Computed values

gold dialuminide (AuAl2) (Fm-3m, no. 225), isolated [100] wire in vacuum, 0.59 nm in diameter,, wire stoichiometry Al6Au3, 9 atoms in the 1D unit cell, temperature 300 K, axial current flow; DFT (r2SCAN) (remark: not checked against measurements; partly reconstructed from the ideal cut; magnetic here, unlike the bulk, perhaps spuriously; another spin state competes; very sensitive to the Fermi level); Sharvin conductance at a Fermi-level offset of -0.2 eV 2.94 G₀; Sharvin conductance at a Fermi-level offset of -0.1 eV 2.43 G₀; Sharvin conductance at a Fermi-level offset of +0.1 eV 2.14 G₀; Sharvin conductance at a Fermi-level offset of +0.2 eV 2.67 G₀
niobium disilicide (NbSi2) (P6222, no. 180), isolated [10-10] wire in vacuum, 0.82 nm in diameter,, wire stoichiometry Nb10Si20, 30 atoms in the 1D unit cell, temperature 300 K, axial current flow; DFT (r2SCAN) (remark: not checked against measurements; magnetic here, unlike the bulk, perhaps spuriously; its moments gain little, and may vanish with more k-points); G_ball 3.29 G₀; conductance per unit cross-section in the ballistic limit 0.482 ×10¹⁵ S/m²; (G_bal/A)/(G_bal/A)_bulk 1.40; conductivity relative to bulk at the same constant relaxation time 1.74; percentage of ballistic conductance carried by majority-spin electrons 53 %